First-principles data

| crystal | symmetry | system | method | minimum phonon frequency over q-points commensurate with a small supercell at a compressive strain of 12% (excluding acoustic modes at Γ, imaginary given as negative) [THz] | minimum phonon frequency over q-points commensurate with a small supercell at a compressive strain of 18% (excluding acoustic modes at Γ, imaginary given as negative) [THz] |
|---|---|---|---|---|---|
| AlAs (aluminum arsenide) | #216 | in compression along [111], other stresses relaxed | r2SCAN meta-GGA | 2.55 | 2.10 |